Crystal; Space group; Theory; Result
monoclinic AlC4N2H4Br3; No. 15; r2SCAN+rVV10; "nearest neighbours (C–H) 1.08 Å; nearest neighbours (C–N) 1.34 Å; nearest neighbours (Al–N) 2.13 Å; nearest neighbours (Al–Br) 2.33 Å"
tetragonal PbTl2Cl2F2; No. 139; r2SCAN+rVV10 shifted to the HSE06 gap; "onset of direct absorption at 1 per μm 3.67 eV; theoretical onset above band gap 0.21 eV; onset of direct absorption at 10 per μm 4.20 eV; direct absorption at 589 nm 0.00 per μm; efficiency of an ideal solar cell 0.5 μm thick by direct absorption 0.6 %"
orthorhombic Ga2Pd6Ni; No. 69; r2SCAN; net moment 0.0 μB per atom
triclinic C14H10N2O4PtS4; No. 2; r2SCAN+rVV10; cohesive energy with spin-orbit coupling 5.09 eV/atom